Simulation summary

At the DFT-HSE06 level, V_O + H near the interface of a-Al2O3 on a-InGaZnO4 (2.5 Å deep in a-InGaZnO4, measured from interface 2) (remark: one site in one model; a nearby site is lower; a lower state of another sort isn't counted; a lower structure may be missing; the passivant doesn't stay bonded at the defect; binding against interstitial H probably comes from the glass's unlike sites, not an attraction; includes a wider rearrangement of the stack; its depth differs with its charge; not checked against measurements) shows a binding energy (positive if bound) relative to interstitial H 4.7 Å into the amorphous InGaZnO4, Fermi level at mid-gap of amorphous InGaZnO4 of 0.56 eV.